Compound  System  Functional  Remark  Core-level Cu 2p3/2 binding energy (from the Fermi level, calibrated to one measured line) [eV]  Core-level Cu 2p3/2 binding-energy shift (relative to the substrate's own line) [eV]
bare (100)-oriented copper surface  surface Cu atom (bonded to 8 Cu, and to Si of the adsorbate; 0.1 Å above the adsorbate-free surface's top heavy atom; one of 2 alike) beside the adsorbed product of the step SiMe3(NMe2) → SiMe3* + NMe2*, surface coverage 0.99 nm⁻²  PBEsol ΔSCF on r2SCAN+rVV10 geometries  its lab check passed, but had no case like this; the product may have lower forms  932.69  -0.12